Calculated properties

formula, symmetry, functional, result
Ti3Mo2Pt, Cmmm, r2SCAN, energy width ΔE of the hyperbolic window 0.00 eV; ⟨ε_2^inter⟩ (800–2500 nm) 56
BaCrN3, Cmcm, r2SCAN, E_form -0.8 eV atom⁻¹
Al5As2PSe3, Pmm2, HSE06, calculated band gap 1.9 eV
Rb4Ag2SbP, Amm2, r2SCAN+rVV10, E_form -0.4 eV atom⁻¹